Calculated properties

We ran r²SCAN on a NiPtGeSi(1 0 0) slab (P2₁) (9.7 Å thin film) and found that its work function is 4.79 eV.

When a W₂NbSi₆(0 0 1) slab (Fmmm) (13.7 Å thin film) is calculated with GGA-PBEsol, the work function is 4.44 eV.

We ran DFT-LDA on the (11-20) surface of PtPdNi2Si2 (P3m1) (7.7 Å film) and found that its work function is 5.14 eV.

We ran r²SCAN on a C54 TiGe₂(0 1 0) slab (Fddd) (10.7 Å thin film) and found that its work function is 4.66 eV.

When a NbTi₂N₃(0 0 1) slab (I4/mmm) (12.8 Å thin film) is calculated with r²SCAN+rVV10, the work function is 3.15 eV.

We ran BLYP on an Ag₃Au(112̄0) slab (R3̄m) (7.2 Å thin film) and found that its work function is 3.93 eV.

When a 2D slab of VTaS₅ (Pmm2) (2 layers thick) is calculated with GGA-PBE (remark: doubtful), the work function is 5.83 eV.

We ran DFT-LDA on a NiTiSi₂(1 0 0) slab (Pmn2₁) (7.6 Å thin film) and found that its work function is 4.46 eV.

When the (100) surface of orthorhombic OsB2 (Pmmn) (7.2 Å film) is calculated with GGA-PBE, the work function is 5.08 eV.

When a ZnMg₂O₃(1 0 0) slab (P2₁/m) (15.3 Å thin film) is calculated with r²SCAN, the work function is 5.23 eV.

When an AlGa₃Ni₂La₂(1 0 0) slab (Cmmm) (8.5 Å thin film) is calculated with GGA-PBE, the work function is 3.73 eV.

When a 2D slab of NbO₂ (P6₃/mmc) (3 layers thick) is calculated with DFT-LDA, the work function is 7.39 eV.

We ran GGA-PBEsol on the (0001) surface of hcp Cu (P63/mmc) (10.3 Å film) and found that its work function is 4.92 eV. Measurements on Cu (Fm-3m) find a work function of 4.7 eV (photoelectric).

When the (100) surface of Ca4Bi2O (I4/mmm) (7.1 Å film) is calculated with r²SCAN, the work function is 3.50 eV.

When a (001) film of TaC (about 9 Å thick, with Hf for the outermost Ta) is calculated with GGA-PBE, the work function is 3.12 eV.

When a Ga₂Sc₂Mg(1 0 0) slab (P4/mbm) (14.5 Å thin film) is calculated with GGA-PBEsol, the work function is 3.61 eV.